Computed values

3C-silicon carbide (F-43m), substitutional vanadium impurity at the carbon site, 1E20 defects/cm3 of charge +3, V shifted off its lattice site (interstitial-like, adjacent vacancy), phonon scattering by carriers not included; PBEsol (partly with r2SCAN force constants) + T-matrix and Boltzmann transport (remark: the same calculation in r2SCAN missed its lab check on dopants that give free carriers; the defect's scattering is probably a little low); average inverse phonon lifetime due to defects at 2 THz 1.2 ns⁻¹; average inverse phonon lifetime due to defects at 3 THz 13 ns⁻¹; average inverse phonon lifetime due to defects at 4 THz 230 ns⁻¹; average inverse phonon lifetime due to defects at 6 THz 190 ns⁻¹; average inverse phonon lifetime due to defects at 8 THz 220 ns⁻¹; average inverse phonon lifetime due to defects at 12 THz 230 ns⁻¹
alpha-gallium oxide, substitutional boron impurity at the gallium site (B_Ga), neutral charge state, relaxed off-site B, defect density 1e20 cm^-3; PBEsol (partly with r2SCAN force constants) + T-matrix and Boltzmann transport (remark: the same calculation in r2SCAN missed its lab check; the change in the bonds probably reaches beyond the atoms calculated); average inverse phonon lifetime due to defects at 1.5 THz 2.9 ns⁻¹; average inverse phonon lifetime due to defects at 2 THz 11 ns⁻¹; average inverse phonon lifetime due to defects at 3 THz 110 ns⁻¹; average inverse phonon lifetime due to defects at 4 THz 100 ns⁻¹; average inverse phonon lifetime due to defects at 6 THz 110 ns⁻¹; average inverse phonon lifetime due to defects at 8 THz 140 ns⁻¹